First-principles data

At the HSE06 with spin-orbit coupling level, BaGaSnH [P3m1] shows a VBM Rashba splitting coefficient calculated with HSE06 of 0.01 eV Å, a HSE06 overall share of conduction-band-edge spins along a single axis of 50 %, a HSE06 lowest direct band gap minus fundamental band gap, both including spin–orbit coupling of 0.00 eV and a ΔE_valley (VBM, HSE06) of 0.000 meV.

At the r2SCAN+rVV10 level, orthorhombic ErCoSi₂ [Cmcm] shows a volume of 15.6 A^3/atom.